amorphous InGaZnO4 generated with a cooling rate of 270 K/ps, Ga atom (bonded to 4 O; 3.42 Å from the defect) at an O vacancy holding one H (charge +1; as H on metal; the missing O was bonded to 1 In and 3 Zn; nearest metals Zn at 1.9 Å, Zn at 1.9 Å, Zn at 2.3 Å, In at 2.4 Å and Ga at 3.6 Å) by LAK on r2SCAN geometries (remark: such values missed their lab check; a learned potential made the glass; the sign means little, as η is near 1) → ⁷¹Ga QCC (C_Q) -12.0 MHz
amorphous ternary oxide containing gallium and zinc in a mole ratio of 5 to 1, Ga atom (bonded to 4 O at 1.79 to 1.83 Å), defect-free, quenched sample 2 by LAK on r2SCAN geometries (remark: such values missed their lab check; a learned potential made the glass; the sign means little, as η is near 1) → ⁷¹Ga QCC (C_Q) 14.2 MHz
amorphous oxide with a metal composition of In:Ga:Zn = 1:3:2, Ga atom (bonded to 4 O; 2.80 Å from the defect) at an O vacancy holding one H (charge -1; as H on metal; the missing O was bonded to 1 In and 2 Ga; nearest metals Ga at 1.8 Å, Ga at 2.0 Å, Ga at 2.8 Å, In at 3.0 Å and Zn at 3.3 Å) by HSE06 on r2SCAN geometries (remark: such values missed their lab check; a learned potential made the glass; metals trap two of the electrons, and in HSE06 such forms are almost never as stable as charge +1; includes a lasting rearrangement of the glass) → ⁷¹Ga QCC (C_Q) -16.3 MHz
am-Ga2O3, Ga atom (bonded to 5 O at 1.86 to 2.02 Å), defect-free, quenched sample 1 by r2SCAN with semicore states (remark: such values missed their lab check; a learned potential made the glass) → ⁷¹Ga QCC (C_Q) -9.8 MHz